With r²SCAN+rVV10, we obtain for RuAl(110) on LiYF4(112) (scheelite structure) an interfacial spacing d of 2.05 Å. Calculations on P6̄m2 MoP(0001)/P2/c GdTaO₄(001) with r²SCAN+rVV10 with HSE06 band edges (remark: this method failed a lab check: a barrier's change between two metals on one substrate; 4f levels left out) yield an n-type Schottky barrier height of 1.78 eV and a p-type Schottky barrier height of 3.82 eV. With HSE06+SOC, we obtain for the Sn₀.₁₂₅Si₀.₈₇₅/Ge₀.₅₆₂₅Si₀.₄₃₇₅ heterojunction on a (001) Si substrate a conduction-band edge of Ge0.5625Si0.4375 above that of Sn0.125Si0.875 of 0.228 eV, a valence-band edge of Sn0.125Si0.875 above that of Ge0.5625Si0.4375 of -0.094 eV, a calculated energy gap of Sn0.125Si0.875 of 0.600 eV and a calculated energy gap of Ge0.5625Si0.4375 of 0.733 eV. Calculations on Pm3̄n W(110) grown on P6̄m2 NbN(101̄0) with r²SCAN+rVV10 yield an interfacial work of separation of 4.20 J/m^2, a shortest film–substrate distance of 1.94 Å and a work function difference (W minus NbN) of -0.87 eV. With r²SCAN+rVV10, we obtain for Fm3̄m NbC(100) grown on R3̄m B₆P(101̄1) a shortest film–substrate distance of 1.66 Å and an interface dipole potential of -2.03 eV. With r²SCAN+rVV10 with HSE06 band edges, we obtain for a F4̄3m ZnTe(110)/P4₂/mnm MgF₂(110) junction a valence-band edge of ZnTe above that of MgF₂ of 6.24 eV and a conduction-band edge of ZnTe above that of MgF₂ of -1.36 eV. With r²SCAN with HSE06 band edges, we obtain for the TiRu/Si(111) interface (remark: this method failed its lab check) an n-type Schottky barrier height of 0.21 eV and a p-type Schottky barrier height of 0.90 eV. Calculations on P6₃/mmc Ru(0001)/R3̄ ZnPdF₆(011̄2) with r²SCAN+rVV10 with HSE06 band edges (remark: this method failed a lab check: a barrier's change between two metals on one substrate) yield an n-type Schottky barrier height of 0.51 eV and a p-type Schottky barrier height of 3.39 eV. Calculations on Pnma SrZrO₃(010) grown on Im3̄m Fe(100) with r²SCAN+rVV10 (remark: it rests on a soft mode; this method missed its lab check) yield a static dielectric constant ε⊥ of the film perpendicular to its plane of 34.4. With r²SCAN+rVV10, we obtain for Fd3̄m C(100) grown on P6₃/mmc MoTe₂(0001) a shortest film–substrate distance of 2.35 Å. With r²SCAN with HSE06 band edges, we obtain for the ZrSi₂/InAlP₂(001) interface (remark: this method failed a lab check: a barrier's change between two contacts on one III–V crystal; this method failed a lab check: a barrier's change between two nitrides or other such compounds on Si or Ge) an n-type Schottky barrier height of 1.17 eV and a p-type Schottky barrier height of 1.07 eV. Calculations on Fm3̄m BaF₂(110) grown on Im3̄m Fe(110) with r²SCAN+rVV10 (remark: an idealized interface; this method failed its lab check) yield a reciprocal of the relaxed-ion interface capacitance per unit area of -1.6 m²/F and a static EOT adder with relaxed ions of -0.6 Å. With r²SCAN+rVV10 with HSE06 band edges, we obtain for F-43m BN(100) on Pca21 CoAsS(010) a valence-band edge of BN above that of CoAsS of -0.34 eV and a conduction-band edge of BN above that of CoAsS of 3.66 eV. Calculations on I4/mmm VNi3(112) on Fm-3m GeTe(111) with r²SCAN+rVV10 yield a shortest film–substrate distance of 2.34 Å and an interface dipole potential of 1.04 eV. With r²SCAN+rVV10, we obtain for a film of Au(001) on scheelite-type PbWO₄(101) (remark: this method failed a lab check: a work of adhesion's change between two substrates) an interfacial work of separation of 0.53 J/m^2, an adhesion work (no more than twice the surface energy of the metal) of 0.53 J/m^2 and an angle of contact of 128 degrees. With r²SCAN+rVV10, we obtain for a film of Be(0001) on fluorite-type CaF₂(110) (remark: this method failed a lab check: a work of adhesion's change between two substrates) an interfacial work of separation of 0.52 J/m^2, an adhesion work (no more than twice the surface energy of the metal) of 0.52 J/m^2 and an angle of contact of 138 degrees. Calculations on Al in place of Ga or In at the interface of In0.25Ga0.75As on GaAs(001) (1.56×10¹⁴ per cm²) with r2SCAN yield a ΔE_seg (GaAs bulk → interface) of -0.03 eV, a ΔE_seg (In₀.₂₅Ga₀.₇₅As bulk → interface) of 0.00 eV, a partitioning energy (bulk In₀.₂₅Ga₀.₇₅As minus bulk GaAs) of -0.04 eV and a change in the band offsets of In₀.₂₅Ga₀.₇₅As relative to GaAs of 0.00 eV. Calculations on Cmcm HfGe₂(001) grown on Fddd TiSi₂(111) with r²SCAN+rVV10 yield an interfacial work of separation of 1.81 J/m^2, a shortest film–substrate distance of 2.40 Å and a work function difference (HfGe₂ minus TiSi₂) of -0.18 eV. With r²SCAN+rVV10, we obtain for I4̄2d ZnSnSb₂(101) grown on Cmcm CaSO₄(100) an interfacial work of separation of 0.31 J/m^2, a shortest film–substrate distance of 2.17 Å and an interface dipole potential of 0.04 eV. Calculations on Pm3̄m RuAl(100) grown on P6₃/mmc BN(0001) with r²SCAN+rVV10 yield a shortest film–substrate distance of 2.23 Å and an interface dipole potential of 0.59 eV. Calculations on IrTe₂/monolayer PdSe₂ with r²SCAN+rVV10 with HSE06 band edges (remark: this method failed a lab check: a barrier's change between two contacts, against spectra) yield an n-type Schottky barrier height of 1.187 eV and a p-type Schottky barrier height of 1.058 eV. With dielectric-dependent PBE0, we obtain for a-Si₀.₆Hf₀.₄O₂/Ge (remark: a learned potential made the glass; this method failed its lab check) a calculated insulator bandgap Eg of 7.980 eV. With r2SCAN, we obtain for Sn in place of Si at the interface of CoSi2(111) on Si(111), type B (1.95×10¹⁴ per cm²) (remark: an idealized interface; this method failed its lab check) an n-type Schottky barrier height of 0.43 eV and a Schottky barrier height for holes of 0.35 eV. With r2SCAN, we obtain for N in place of Si at the interface of Al(001) on Si(001) (1.69×10¹⁴ per cm²) (remark: another sort of site lies lower; a lone dopant may differ; an idealized interface; this method failed its lab check) an n-type Schottky barrier height of 0.43 eV and a Schottky barrier height for holes of 0.35 eV. With r2SCAN, we obtain for the TiRe/GaSb(001) interface an interface energy of 0.43 J/m^2. With r²SCAN+rVV10 with HSE06 band edges, we obtain for a film of Ni(111) on orthorhombic perovskite-type LaInO₃(001) an n-type Schottky barrier height of 1.69 eV. Calculations on Pm3̄m NdZn(100) grown on R3̄m CuCrO₂(11̄02) with r²SCAN+rVV10 yield a shortest film–substrate distance of 2.06 Å and an interface dipole potential of -1.25 eV. With r²SCAN with HSE06 band edges, we obtain for crystalline Mo3ZrN4 on amorphous HfO2 with 4.5 O/nm² between them (remark: a learned potential made the glass; doubtful) a p-type Schottky barrier height of 2.925 eV. With r²SCAN with HSE06 band edges, we obtain for the Gd₃Si₅/Si(110) interface, with Se segregation (remark: this method failed its lab check; 4f levels left out) an n-type Schottky barrier height of 0.49 eV and a p-type Schottky barrier height of 0.63 eV. With HSE06, we obtain for substitutional C on the N site at the AlN/GaN(0001) interface (2D concentration of 2.85×10¹⁴ atoms per cm²) a ΔE_seg (GaN bulk → interface) of 0.00 eV, a ΔE_seg (AlN bulk → interface) of -0.91 eV and a partitioning energy (bulk AlN minus bulk GaN) of 0.91 eV. With r²SCAN with HSE06 band edges, we obtain for the TiSi/Si(001) interface, with H segregation (remark: this method failed its lab check) an n-type Schottky barrier height of 0.47 eV and a p-type Schottky barrier height of 0.65 eV. With r²SCAN+rVV10, we obtain for I4/mmm Mn₂Au(103) grown on I4̄2d ZnSnSb₂(100) (remark: this method failed a lab check: work of separation) an interfacial work of separation of 1.58 J/m^2.